Computed values

hydroxylated monoclinic HfO₂(1̄11) with 2.3 terminal and 2.3 bridging OH/nm², reaction O-H* + Mn(EtCp)2 → O-Mn(EtCp)* + EtCpH (first ligand exchange), 1.31 nm² cell by RPBE//r²SCAN+rVV10 (remark: not checked against measurements) → desorption energy of the gaseous product -1.07 eV
rutile germania, vacancy–Si defect pair (Vac_O–Si_Ge), in its lowest form at each charge by r²SCAN (remark: not checked against measurements) → lowest of the three principal elastic dipole components, charge +2, Fermi level pinned to the VBM (positive = lattice dilation) -10.4 eV, elastic dipole P_mid (intermediate eigenvalue, positive for outward expansion of the crystal), charge +2, E_F = VBM -3.0 eV, largest principal value of the elastic dipole tensor in charge state +2 with the Fermi level at the VBM (positive for lattice expansion) 9.4 eV
GaAlAs₂:Zn (P-4m2, [Zn] = 6.8×10²⁰ cm⁻³, 6.25% of Ga sites), ordered alloy, periodic array of neutral dopants, at the undoped r2SCAN lattice, no spin-orbit coupling by HSE06 on r²SCAN geometries (remark: not checked against measurements) → conduction band edge shift ΔE_c on doping (lowest split level) 0.044 eV, lowest-sublevel spectral weight of the split conduction band minimum (CBM) 73 %, shift with doping of the next-to-lowest level of the split conduction band minimum (CBM) 0.212 eV, spectral weight of the second-lowest level of the split conduction band edge 20 %
amorphous InGaZnO4 of low density (5.53 g/cm³), H atom (neighbours In at 1.68 Å (which has 3 O); nearest O at 2.36 and 2.58 Å) at an O vacancy with one H 2.4 Å away (charge 0; as H on metal; the missing O was bonded to 2 In and 1 Zn; the metals nearest to the vacant site are In at 1.9 Å, In at 2.3 Å, Zn at 2.4 Å, In at 3.2 Å and Zn at 3.3 Å) by r²SCAN (remark: a learned potential made the glass; this form is never the stable one in HSE06) → s-projected atomic spin population (PAW sphere) 0.019 electrons
alpha-Al2O3 (R-3c), Mo on Al's site, net spin 0 μB at charge -3 and 1 μB at charge -4, in a metastable form at charge -3 by HSE06 (remark: a lower electronic state was found; an unsure charge correction; such barriers missed their lab check, and real ones can be far lower) → classical electron-capture energy barrier from the crossing of the configuration-coordinate curves, initial charge -3 0.09 eV, electron capture barrier from Marcus theory (initial charge state -3) 0.09 eV
bcc W Σ3 (111)[11̄0] symmetric tilt grain boundary containing Mo solute, substituting for W 2.9 Å from the boundary plane, one solute atom per 0.70 nm² by r²SCAN (remark: this method missed its lab check) → energy change on moving the solute from a substitutional site in bulk W to the segregation site 0.01 eV
amorphous In-Ga-Zn oxide (In:Ga:Zn = 2:1:2), metal with a share of the trapped electrons at interstitial H (charge -1; with two electrons trapped on metals) by LAK on r²SCAN geometries (remark: such values missed their lab check, which had only other elements; a learned potential made the glass; most sites may ionize in a larger cell; some sites aren't minima in HSE06; most sites include a lasting rearrangement of the glass; most sites are probably less stable than at charge +1) → average absolute ¹¹⁵In quadrupole coupling constant C_Q for the 9 sites where In is bonded to 5 O 256 MHz
the reaction Co(CO)4* → Co(CO)3* + CO* on Si-terminated CoSi2(111) precovered with 5.4 CH3 per nm², 1.12 nm² cell by RPBE//rev-vdW-DF2 (remark: the surface itself rearranges; any barrier to entering the layer is left out; only an estimate, as no saddle converged) → E_a,app (from the gas-phase reactant) 0.17 eV
single Ca atom on unsupported 1H-phase WS₂ monolayer with one substitutional O at an upper-face S site by HSE06+rVV10 on r²SCAN+rVV10 geometries (remark: not checked against measurements; assumes that the spin changes freely) → energy barrier for penetration through the sheet from above, measured from the landing site 7.03 eV, through-sheet diffusion barrier from below, starting at the landing site 6.28 eV
4H-SiC (P63mc), Cl on C's site next to Sc on Si's site, 4H polytype, charge -2, on the C site with 4 Si at 1.88 to 1.90 Å and the Si site with 4 C at 1.88 to 1.89 Å, atom: Cl with 3 Si at 2.12 to 2.57 Å and 1 Sc at 2.31 Å, part of the defect by HSE06 ΔSCF on r²SCAN geometries (remark: such values missed their lab check, which had only other elements) → Cl 2p BE shift referenced to the chlorine-on-carbon defect with charge +3 -3.06 eV
Ir₃Li (Imm2, orthorhombic) by r²SCAN (remark: not checked against measurements) → S_F,open/S_F,total 90 %, fraction of the total Fermi surface area in closed hole pockets 9 %
Ge(111), with one H on each top Ge atom, etch step (*Ge)SiBr3 + HF(g) + H2O(g) → *GeH + H2O(g) + SiBr3F(g) (HF breaking the last Si-Ge back bond, with H2O as the proton's relay), 1.25 nm² cell by HSE06-D3(BJ)//r²SCAN+rVV10 with a ωB97M-V cluster correction (remark: r2SCAN+rVV10 missed its lab check on barriers; a higher saddle may lie on the way; the saddle covers only a later part of the step; the saddle covers only part of the step) → reverse barrier from the adsorbed products 2.30 eV